| compound | symmetry | method | polycrystalline longitudinal sound velocity [km s⁻¹] | transverse acoustic velocity vT in polycrystalline form [km s⁻¹] | Debye temperature from elastic constants [K] | observed |
|---|---|---|---|---|---|---|
| C | Fd-3m | DFT-r2SCAN | 18.30 | 12.46 | 2270 | longitudinal speed of sound 17.5 km/s (diamond), transverse speed of sound 12.31 km/s (cubic, 298 K, quasi-isotropic), Debye temperature 1860 K (diamond, approximate) |
| Fe3Ge | Pm-3m | PET-OMat-S (machine-learned potential) | 5.300 | 2.783 | 404.9 | - |
| RhCoAl2 | Fm-3m | SevenNet-l3i5 (machine-learned potential) | 6.472 | 3.076 | 441.2 | - |
| La3AgAu | Cmcm | DFT-PBEsol | 2.891 | 1.512 | 167.6 | - |
| Sc2Zr2SeS5 | Pm | DFT-PBEsol | 4.944 | 3.093 | 365.4 | - |
| Al5Ga3P2Sb6 | Pm | PET-OMat-S (machine-learned potential) | 4.641 | 2.647 | 289.2 | - |
| Ag4Ga4Se3S5 | P1 | DFT-PBEsol | 4.242 | 1.996 | 238.1 | - |
| Y3Ga2SnGe | Cm | DFT-PBEsol | 4.652 | 2.648 | 309.8 | - |